Within r²SCAN, manganese nickel palladium arsenide (Mn3NiPd2As3) (space group #38) is found to have a largest local moment of 4.00 μ_B, a μ0M of 0.00 T, an absolute spin polarisation at the Fermi level of 0.0 % and a ferromagnetic stabilization energy relative to the lowest competing magnetic order of -5.7 meV per magnetic atom.